Calculated properties

compound, symmetry, system, functional, result
RuFeAl2, Fm-3m, "(110) surface, 8.3 Å film", PBEsol+DMFT, highest long-lived on-site d-electron moment in the paramagnetic (PM) phase 2.157 μ_B; maximum instantaneous local moment of a d shell 2.457 μ_B
Fe4TiSi3, P4/mmm, "neutral silicon monovacancy (site 3 of 3), 32-atom simulation cell", PBEsol+DMFT, highest long-lived on-site d-electron moment in the paramagnetic (PM) phase 0.219 μ_B; maximum instantaneous local moment of a d shell 1.641 μ_B
TbNiSb2, P4/nmm, "(100) surface, 4.3 Å film", PBEsol+DMFT, highest long-lived on-site d-electron moment in the paramagnetic (PM) phase 0.081 μ_B; maximum instantaneous local moment of a d shell 0.976 μ_B; effective mass enhancement 1.145
Cr2InS4, I41/amd, "copper-for-chromium substitution, site fraction 1/8", PBEsol+DMFT, highest long-lived on-site d-electron moment in the paramagnetic (PM) phase 3.421 μ_B; maximum instantaneous local moment of a d shell 3.605 μ_B
Ti2Sn, P63/mmc, -, PBEsol+DMFT, highest long-lived on-site d-electron moment in the paramagnetic (PM) phase 0.213 μ_B; maximum instantaneous local moment of a d shell 1.695 μ_B
V2WMoTe8, P3m1, "tantalum-for-molybdenum substitution, site fraction 1/4", PBEsol+DMFT, highest long-lived on-site d-electron moment in the paramagnetic (PM) phase 0.801 μ_B; maximum instantaneous local moment of a d shell 2.018 μ_B
Rh3Pt, I4/mmm, -, PBEsol+DMFT, highest long-lived on-site d-electron moment in the paramagnetic (PM) phase 0.156 μ_B; maximum instantaneous local moment of a d shell 1.317 μ_B; effective mass enhancement 1.197
HfFeAl5, P4/mmm, "zinc-for-iron substitution, site fraction 1/4", PBEsol+DMFT, highest long-lived on-site d-electron moment in the paramagnetic (PM) phase 0.167 μ_B; maximum instantaneous local moment of a d shell 1.629 μ_B
BaNb4O6, Cmmm, -, PBEsol+DMFT, highest long-lived on-site d-electron moment in the paramagnetic (PM) phase 0.133 μ_B; maximum instantaneous local moment of a d shell 1.545 μ_B
PdSnF6, P-31c, -, PBEsol+DMFT, highest long-lived on-site d-electron moment in the paramagnetic (PM) phase 1.852 μ_B; maximum instantaneous local moment of a d shell 1.889 μ_B
FePt2, I41/amd, -, PBEsol+DMFT, highest long-lived on-site d-electron moment in the paramagnetic (PM) phase 2.740 μ_B; maximum instantaneous local moment of a d shell 2.926 μ_B
MnCo3Al4, P4/mmm, "neutral manganese antisite on the cobalt site (site 1 of 2), 32-atom simulation cell", PBEsol+DMFT, highest long-lived on-site d-electron moment in the paramagnetic (PM) phase 2.274 μ_B; maximum instantaneous local moment of a d shell 2.772 μ_B